In2Al3PAs4 (space group R3m), neutral As vacancy (next to 4 In), 40-atom cell by HSE (remark: doubtful) -> total magnetization of the cell 0.500 μB, largest local magnetic moment (spin contribution) 0.059 μB
YSc6InN8 (space group R3m), neutral Sc vacancy (site 5 of 6), 48-atom cell by GGA-PBEsol (remark: doubtful: the moment doesn't fit the electron count, so bands are partly filled on this k-mesh) -> total magnetization of the cell 1.435 μB, largest local magnetic moment (spin contribution) 0.266 μB
triclinic SnGe2Si7 (space group P1), neutral silicon monovacancy (site 6 of 7), simulation box of 30 atoms by r²SCAN (remark: doubtful: the moment doesn't fit the electron count, so bands are partly filled on this k-mesh) -> total magnetization of the cell 0.881 μB, largest local magnetic moment (spin contribution) 0.181 μB
hexagonal zirconium diselenide (space group P6_3mc), antimony on the selenium site (site 2 of 2), 1/16 substitution by r2SCAN+D3(BJ) (remark: doubtful) -> total magnetization of the cell 0.446 μB, largest local magnetic moment (spin contribution) 0.107 μB